IrO2 (P42/mnm), S substituting for O, 1 in 16 by LDA => electronic density of states near the Fermi level (within about 0.4 eV) 0.462 states/eV per atom
Ni4ZnO5, (001) film, about 7 Å thick ({110} on the underlying cubic axes) by PBEsol+U (remark: not the ground state; doubtful) => E_vac − E_F 3.92 eV
MnFe4 (R-3m) by r2SCAN (remark: doubtful) => V/N 12.4 A^3/atom
La9InAl2 (P4/mmm, No. 123) by HSE06 => electronic density of states near the Fermi level (within about 0.4 eV) 0.959 states/eV per atom
AuBiTe (P213) by r2SCAN+D3(BJ)-ATM+SOC => electronic density of states near the Fermi level (within about 0.4 eV) 0.396 states/eV per atom
WAs(110) surface (I4_1md, No. 109), 5.9 Å thin film by r2SCAN+rVV10 (remark: doubtful: it includes the strain energy of another functional's geometry) => surface energy 1.61 J/m^2
CaMgSb(100) surface (I4/mmm, No. 139), 4.4 Å thin film by HSE06 => theoretical lowest direct bandgap 0.558 eV
ordered Ta0.5Nb0.5AsSe (C2/c, No. 15) by vdW-DF-cx => enthalpy of formation -0.59 eV/atom